Simulation summary

Crystal, Symmetry, System, Method, Remark, Result
orthorhombic B4VZr2, Immm, -, r²SCAN, without LO-TO splitting, highest Γ-point phonon frequency 877 cm-1
rhombohedral H4OY2, R-3m, -, PBEsol, -, incompressibility 111 GPa
trigonal NbO9VW, P3m1, -, r²SCAN, -, volume per atom 14 Å³/atom
Cd4Zn2Se5Te, P3m1, at 1.5 GPa, PBEsol, -, volume per atom 26 Å³/atom
CGaTa2 MAX phase, P6_3/mmc, under uniaxial strain of +2.4% in the [1-100] direction, r²SCAN, -, calculated bandgap 0.0 eV
Ga3PAs2, Imm2, -, LDA, -, volume per atom 21 Å³/atom
tetragonal FeRuSi2, P4/mmm, -, PET-OMAD-S (machine-learned potential), -, transverse acoustic velocity v_T in polycrystalline form 3.831 km/s; Debye temperature derived from elastic moduli 566.2 K
tetragonal AsBi2In4P, I-4, -0.75% equibiaxial strain in (001), r²SCAN, -, a-axis length 6.344 angstrom; lattice parameter c 12.74 angstrom; theoretical density 6.367 g/cm^3; average nearest-neighbour interatomic distance 2.671 angstrom; minimum first-shell coordination distance d_min of P 2.583 angstrom; d_max from P to its first coordination shell 2.583 angstrom